Computed values

| formula | case | theory | result |
|---|---|---|---|
| product complex formed when Ti(CH3CH(CH3)O)4 is protonolyzed by HCOOH in the gas phase to Ti(CH3CH(CH3)O)3(HCOO) and CH3CH(CH3)OH | spin singlet | ωB97X-D3(BJ) | Ti-O internuclear distance for the bond broken in going from reactants to products 2.11 angstrom; Mayer bond order (MBO) of the Ti–O bond cleaved during the reaction 0.40; H-O internuclear distance for the bond broken in going from reactants to products 1.62 angstrom; Mayer bond order (MBO) of the H–O bond cleaved during the reaction 0.17; r(Ti–O) for the bond made in the reaction 2.01 angstrom; Mayer bond order of the new Ti–O bond made by the reaction 0.51 |
| the intermediate in the aqueous cleavage of the Ti-O bond of Ti(OH)3-OTi(OH)3 (a cluster model of TiO2) by H2PO4⁻ | 3 further explicit waters, etchant at 1 mol/L, a path on which the metal first binds the new group; at this point: with the bond whole and a new group other than water on the metal | B3LYP-D4/C-PCM | r(Ti–O_leaving) 1.852 angstrom |
| saddle point for breaking the Ti-O bond of the Ti(OH)3-OTi(OH)3 cluster (TiO2 model) by the OH⁻ anion in water | 2 further explicit waters, etchant at 1 mol/L, hydrolysis; at this point: Ti-O breaks | B3LYP-D4/C-PCM | r(Ti–O_leaving) 3.025 angstrom; absolute value of the imaginary frequency 73 cm^-1 |
| TS3 structure on the aqueous-phase pathway for Ti–O scission of Ti(OH)3-OTi(OH)3 (a molecular model of TiO2) by the HF2⁻ anion | 3 further explicit waters, etchant at 1 mol/L, a path on which the metal first binds the new group; at this point: Ti-O breaks | B3LYP-D4/C-PCM | r(Ti–O_leaving) 3.253 angstrom; absolute value of the imaginary frequency 34 cm^-1 |
| the first intermediate in the aqueous cleavage of the Ti-O bond of Ti(OH)3-OTi(OH)3 (a cluster model of TiO2) by HF2⁻ | no further explicit waters, etchant at 1 mol/L, a path on which the metal first binds the new group; at this point: with the bond whole and a new group other than water on the metal | B3LYP-D4/C-PCM | r(Ti–O_leaving) 1.816 angstrom; d(Ti–F) of the new bond 1.834 angstrom; angle between the newly formed bond and the leaving-group bond 99 ° |
| first transition state in the aqueous cleavage of the Ti-O bond of Ti(OH)3-OTi(OH)3 (a cluster model of TiO2) by oxalic acid | 3 further explicit waters, etchant at 1 mol/L, a path on which the metal first binds the new group; at this point: Ti-O forms | B3LYP-D4/C-PCM | r(Ti–O_leaving) 1.837 angstrom; absolute value of the imaginary frequency 48 cm^-1; internuclear distance of the nascent Ti–O bond 2.958 angstrom; angle between the forming bond and the leaving-group bond 77 ° |